First-principles data

When a 2D sheet of ordered Hf0.5Ti0.5SSe (-0.8% in-plane biaxial strain) is calculated with revTPSS, the E_vac − E_CBM is 5.46 eV.
We ran HSE06@PBE on a 2D sheet of MoSSe (remark: doubtful) and found that its E_vac − E_CBM is 3.87 eV.
We ran DFT-PBEsol on a 2D sheet of ordered PbS0.5Se0.5 (remark: doubtful) and found that its E_vac − E_CBM is 3.06 eV.
When a sheet of SnSSe is calculated with SCAN (remark: doubtful), the E_vac − E_CBM is 5.40 eV.